Computed values

We ran r2SCAN+U on Mn3O4 (Pbcm) and found that its elastic stiffness constant C11 is 251 GPa, its elastic stiffness constant C12 is 87.7 GPa, its elastic stiffness constant C13 is 88.4 GPa, its elastic stiffness constant C22 is 271 GPa, its elastic stiffness constant C23 is 120 GPa and its elastic stiffness constant C33 is 333 GPa.
We ran r2SCAN meta-GGA on Ni9FeCr2 (P4/mmm) and found that its mean Bader charge on chromium atoms is 0.83 e, its mean Bader charge on iron atoms is 0.53 e and its mean Bader charge on nickel atoms is -0.24 e.